| Crystal | Symmetry | Functional | Remark | Formation enthalpy [eV atom⁻¹] |
|---|---|---|---|---|
| MgTi2CuZn2CdSi2 | Amm2 | SG4 | - | -0.28 |
| CdGeO3 | C2/c, #15 | mBEEF | doubtful: it includes the strain energy of another functional's geometry | -1.67 |
| ordered Cd0.6Zn0.4Te | Cm, #8 | PBEsol | - | -0.38 |
| Al2AgCuPtRhTi2 | I-4, #82 | PET-OMat-S (machine-learned potential) | - | -0.61 |
| FeOsBaO6 | P312, #149 | r2SCAN | - | -1.72 |
| Cd3PbSe2S2 | Cm, #8 | r2SCAN | - | -0.70 |
| Au3LaGe | Cm, #8 | PBEsol | - | -0.58 |
| TaTe4I | P-1 | r2SCAN+D3(BJ) | - | -0.39 |
| ordered CdS0.75Se0.25 | Pmn21, #31 | r2SCAN | - | -0.81 |
| La3RuTe | C2/m | PET-OMat-S (machine-learned potential) | - | -0.73 |
| CsHg2TlTeSe3 | P1 | vdW-DF2 | doubtful: it includes the strain energy of another functional's geometry | -0.38 |
| MoHfSi | P-62m, #189 | BLYP | doubtful: it includes the strain energy of another functional's geometry | -0.44 |
| NiRuGeSi | P21, #4 | r2SCAN | - | -0.39 |
| Ni3PtPdCo3 | Fmmm, #69 | PBEsol | - | 0.00 |
| Sn6Pb2Se7S | Cm, #8 | LDA | doubtful: it includes the strain energy of another functional's geometry | -0.50 |
| InPtF6 | C2/m, #12 | rVV10 | - | -1.81 |